At the r²SCAN level, Sr2MgAu3Zn4 [P-4m2, no. 115] (remark: metallic, and in good metals electrons carry most of the heat) shows a bulk over shear modulus of 3.09, a longitudinal sound speed of 3.36 km/s, a transverse sound speed of 1.60 km/s, a mean sound speed of 1.80 km/s, a Debye temperature of 193 K and a minimum lattice thermal conductivity of 0.47 W/(m K).
At the r²SCAN level, Ni4AuZn5 [P4/mmm, no. 123] (remark: metallic, and in good metals electrons carry most of the heat) shows a bulk over shear modulus of 3.18, a longitudinal sound speed of 4.71 km/s, a transverse sound speed of 2.22 km/s, a mean sound speed of 2.50 km/s, a Debye temperature of 321 K and a minimum lattice thermal conductivity of 0.95 W/(m K).
At the r²SCAN level, Pd6CuIn5 [Immm, no. 71] (remark: metallic, and in good metals electrons carry most of the heat) shows a bulk over shear modulus of 4.45, a longitudinal sound speed of 4.11 km/s, a transverse sound speed of 1.71 km/s, a mean sound speed of 1.94 km/s, a Debye temperature of 225 K and a minimum lattice thermal conductivity of 0.64 W/(m K).
At the r²SCAN level, YSc2Al2 [P4/mbm] (remark: metallic, and in good metals electrons carry most of the heat) shows a bulk over shear modulus of 1.29, a longitudinal sound speed of 6.10 km/s, a transverse sound speed of 3.77 km/s, a mean sound speed of 4.16 km/s, a Debye temperature of 437 K and a minimum lattice thermal conductivity of 0.95 W/(m K).
According to r²SCAN, Ca2Au3Ge [Pmm2, no. 25] (remark: metallic, and in good metals electrons carry most of the heat) has a bulk over shear modulus of 2.49, a longitudinal sound speed of 3.32 km/s, a transverse sound speed of 1.70 km/s, a mean sound speed of 1.90 km/s, a Debye temperature of 202 K and a minimum lattice thermal conductivity of 0.48 W/(m K).
At the r²SCAN level, PdCrTe3 [R-3, no. 148] (remark: metallic, and in good metals electrons carry most of the heat) shows a bulk over shear modulus of 3.21, a longitudinal sound speed of 3.53 km/s, a transverse sound speed of 1.66 km/s, a mean sound speed of 1.87 km/s, a Debye temperature of 190 K and a minimum lattice thermal conductivity of 0.45 W/(m K).
At the r²SCAN level, Sr2Cu5Zn4 [Fmmm, no. 69] (remark: metallic, and in good metals electrons carry most of the heat) shows a bulk over shear modulus of 2.45, a longitudinal sound speed of 4.08 km/s, a transverse sound speed of 2.10 km/s, a mean sound speed of 2.35 km/s, a Debye temperature of 267 K and a minimum lattice thermal conductivity of 0.67 W/(m K).
At the r2SCAN+rVV10 level, Ba2ScAg3Sb4 [P-4m2, no. 115] (remark: metallic, and in good metals electrons carry most of the heat) shows a bulk over shear modulus of 2.49, a longitudinal sound speed of 3.51 km/s, a transverse sound speed of 1.80 km/s, a mean sound speed of 2.01 km/s, a Debye temperature of 198 K and a minimum lattice thermal conductivity of 0.43 W/(m K).
According to r²SCAN, Cr2TiS4 [C2/m, no. 12] has a bulk over shear modulus of 1.51, a longitudinal sound speed of 6.40 km/s, a transverse sound speed of 3.80 km/s, a mean sound speed of 4.20 km/s, a Debye temperature of 482 K and a minimum lattice thermal conductivity of 1.2 W/(m K).
According to r²SCAN, Sc4AsSe3 [Cmmm, no. 65] (remark: metallic, and in good metals electrons carry most of the heat) has a bulk over shear modulus of 1.70, a longitudinal sound speed of 5.56 km/s, a transverse sound speed of 3.19 km/s, a mean sound speed of 3.54 km/s, a Debye temperature of 385 K and a minimum lattice thermal conductivity of 0.89 W/(m K).
According to r²SCAN, MgTi2Ga2 [P4/mbm, no. 127] (remark: metallic, and in good metals electrons carry most of the heat) has a bulk over shear modulus of 1.37, a longitudinal sound speed of 6.35 km/s, a transverse sound speed of 3.86 km/s, a mean sound speed of 4.27 km/s, a Debye temperature of 495 K and a minimum lattice thermal conductivity of 1.2 W/(m K).
According to r2SCAN+rVV10, BaMnSe2 [P2_1/c, no. 14] has a bulk over shear modulus of 2.12, a longitudinal sound speed of 3.66 km/s, a transverse sound speed of 1.97 km/s, a mean sound speed of 2.20 km/s, a Debye temperature of 214 K and a minimum lattice thermal conductivity of 0.45 W/(m K).
According to r²SCAN, MnNi6As [P4/mmm, no. 123] (remark: metallic, and in good metals electrons carry most of the heat) has a bulk over shear modulus of 2.17, a longitudinal sound speed of 5.87 km/s, a transverse sound speed of 3.14 km/s, a mean sound speed of 3.50 km/s, a Debye temperature of 466 K and a minimum lattice thermal conductivity of 1.3 W/(m K).
According to r²SCAN, CaPd12Bi3 [P4/mmm] (remark: metallic, and in good metals electrons carry most of the heat) has a bulk over shear modulus of 3.03, a longitudinal sound speed of 4.03 km/s, a transverse sound speed of 1.93 km/s, a mean sound speed of 2.17 km/s, a Debye temperature of 251 K and a minimum lattice thermal conductivity of 0.66 W/(m K).
According to r²SCAN, La3Al2O7 [I4/mmm, no. 139] (remark: metallic, and in good metals electrons carry most of the heat) has a bulk over shear modulus of 1.76, a longitudinal sound speed of 7.02 km/s, a transverse sound speed of 3.99 km/s, a mean sound speed of 4.44 km/s, a Debye temperature of 578 K and a minimum lattice thermal conductivity of 1.6 W/(m K).
At the r²SCAN level, Y3Mg3CuGaAl [P-6, no. 174] (remark: metallic, and in good metals electrons carry most of the heat) shows a bulk over shear modulus of 1.51, a longitudinal sound speed of 5.39 km/s, a transverse sound speed of 3.20 km/s, a mean sound speed of 3.54 km/s, a Debye temperature of 374 K and a minimum lattice thermal conductivity of 0.82 W/(m K).
According to r2SCAN+rVV10, Ni2P2Se3S3 [P1, no. 1] has a bulk over shear modulus of 1.62, a longitudinal sound speed of 4.02 km/s, a transverse sound speed of 2.34 km/s, a mean sound speed of 2.59 km/s, a Debye temperature of 284 K and a minimum lattice thermal conductivity of 0.65 W/(m K).
According to r2SCAN+rVV10, Ba2Ca2SbAsO [I4mm, no. 107] has a bulk over shear modulus of 1.52, a longitudinal sound speed of 4.34 km/s, a transverse sound speed of 2.57 km/s, a mean sound speed of 2.84 km/s, a Debye temperature of 278 K and a minimum lattice thermal conductivity of 0.57 W/(m K).
According to r2SCAN+rVV10, C20H24N2O14Rb2 [P-1, no. 2] has a bulk over shear modulus of 2.90, a longitudinal sound speed of 3.89 km/s, a transverse sound speed of 1.89 km/s, a mean sound speed of 2.12 km/s, a Debye temperature of 297 K and a minimum lattice thermal conductivity of 0.94 W/(m K).
At the r²SCAN level, PdAlCrO6 [P42nm] shows a bulk over shear modulus of 2.06, a longitudinal sound speed of 8.53 km/s, a transverse sound speed of 4.63 km/s, a mean sound speed of 5.16 km/s, a Debye temperature of 725 K and a minimum lattice thermal conductivity of 2.2 W/(m K).
According to r²SCAN, Ti5WC6 [C2/m, no. 12] (remark: metallic, and in good metals electrons carry most of the heat) has a bulk over shear modulus of 1.33, a longitudinal sound speed of 9.19 km/s, a transverse sound speed of 5.63 km/s, a mean sound speed of 6.22 km/s, a Debye temperature of 856 K and a minimum lattice thermal conductivity of 2.4 W/(m K).
At the r²SCAN level, Co2RuGa3 [P4/mmm, no. 123] (remark: metallic, and in good metals electrons carry most of the heat) shows a bulk over shear modulus of 1.81, a longitudinal sound speed of 5.73 km/s, a transverse sound speed of 3.23 km/s, a mean sound speed of 3.59 km/s, a Debye temperature of 463 K and a minimum lattice thermal conductivity of 1.3 W/(m K).
According to r²SCAN, SrZnIn3 [Cmcm] (remark: metallic, and in good metals electrons carry most of the heat) has a bulk over shear modulus of 1.74, a longitudinal sound speed of 3.60 km/s, a transverse sound speed of 2.06 km/s, a mean sound speed of 2.28 km/s, a Debye temperature of 230 K and a minimum lattice thermal conductivity of 0.49 W/(m K).
At the r2SCAN+rVV10 level, Sr2SnS4 [Ama2, no. 40] shows a bulk over shear modulus of 1.94, a longitudinal sound speed of 4.12 km/s, a transverse sound speed of 2.28 km/s, a mean sound speed of 2.54 km/s, a Debye temperature of 253 K and a minimum lattice thermal conductivity of 0.54 W/(m K).
According to r2SCAN+rVV10, C18H42O2OsP2 [P-1] has a bulk over shear modulus of 1.89, a longitudinal sound speed of 3.46 km/s, a transverse sound speed of 1.93 km/s, a mean sound speed of 2.15 km/s, a Debye temperature of 319 K and a minimum lattice thermal conductivity of 1.0 W/(m K).
According to r²SCAN, Pd6In2As [P-62m, no. 189] (remark: metallic, and in good metals electrons carry most of the heat) has a bulk over shear modulus of 4.28, a longitudinal sound speed of 4.20 km/s, a transverse sound speed of 1.77 km/s, a mean sound speed of 2.00 km/s, a Debye temperature of 235 K and a minimum lattice thermal conductivity of 0.67 W/(m K).
At the r²SCAN level, Ba3SrTa2O9 [P-3m1, no. 164] shows a bulk over shear modulus of 1.81, a longitudinal sound speed of 5.13 km/s, a transverse sound speed of 2.89 km/s, a mean sound speed of 3.22 km/s, a Debye temperature of 384 K and a minimum lattice thermal conductivity of 0.98 W/(m K).
At the r²SCAN level, HfZr2InB [P4/mmm, no. 123] (remark: metallic, and in good metals electrons carry most of the heat) shows a bulk over shear modulus of 1.40, a longitudinal sound speed of 5.44 km/s, a transverse sound speed of 3.29 km/s, a mean sound speed of 3.64 km/s, a Debye temperature of 400 K and a minimum lattice thermal conductivity of 0.91 W/(m K).
According to r²SCAN, BaSrF4 [R-3m, no. 166] has a bulk over shear modulus of 2.34, a longitudinal sound speed of 4.76 km/s, a transverse sound speed of 2.48 km/s, a mean sound speed of 2.78 km/s, a Debye temperature of 316 K and a minimum lattice thermal conductivity of 0.79 W/(m K).
According to r²SCAN, Sc4Mo2Ga3C3 [C2/c] (remark: metallic, and in good metals electrons carry most of the heat) has a bulk over shear modulus of 1.65, a longitudinal sound speed of 6.59 km/s, a transverse sound speed of 3.82 km/s, a mean sound speed of 4.23 km/s, a Debye temperature of 509 K and a minimum lattice thermal conductivity of 1.3 W/(m K).
At the r²SCAN level, Sr2Pt2Al [Fdd2] (remark: metallic, and in good metals electrons carry most of the heat) shows a bulk over shear modulus of 2.11, a longitudinal sound speed of 3.69 km/s, a transverse sound speed of 1.99 km/s, a mean sound speed of 2.22 km/s, a Debye temperature of 229 K and a minimum lattice thermal conductivity of 0.51 W/(m K).
According to r²SCAN, Gd3ZnAlS7 [P63] has a bulk over shear modulus of 1.76, a longitudinal sound speed of 4.45 km/s, a transverse sound speed of 2.53 km/s, a mean sound speed of 2.81 km/s, a Debye temperature of 301 K and a minimum lattice thermal conductivity of 0.69 W/(m K).